DFT results

- SnPd5TeSe (Cmmm, No. 65): r²SCAN+D3(BJ) density of states within about 0.4 eV of the Fermi level 0.415 states/eV per atom, energy of mixing from Pd5SnTe2 and Pd5SnSe2 in the I4/mmm structure 0.476 meV/atom
- Pt2Rh3RuIr (Cm, No. 8): vdW-DF-cx density of states within about 0.4 eV of the Fermi level 1.285 states/eV per atom
- Cu2AuPd5 (I4/mmm, No. 139), neutral N interstitial, supercell of 32 atoms: r²SCAN+rVV10+SOC density of states within about 0.4 eV of the Fermi level 0.769 states/eV per atom
- B2 PdCu (Pm-3m), Sn substituting for Cu, 1 in 16: r²SCAN+SOC density of states within about 0.4 eV of the Fermi level 0.520 states/eV per atom
- Si2C (Cm, No. 8), C-site S (site 1 of 4), site fraction 1/12: GFN1-xTB (tight binding) density of states within about 0.4 eV of the Fermi level 0.189 states/eV per atom
- RuO2 (Pa-3), Bi substituting for Ru, 12.5% Bi: DFT (LDA) density of states within about 0.4 eV of the Fermi level 0.591 states/eV per atom
- BaRh2Zn2 (I4/mmm), Cs substituting for Ba, 1 in 5: DFT-PBEsol density of states within about 0.4 eV of the Fermi level 0.596 states/eV per atom
- Ba2Mg4Sn3Ge (C222), Au substituting for Mg (site 3 of 3), 1 in 12: vdW-DF2 density of states within about 0.4 eV of the Fermi level 0.343 states/eV per atom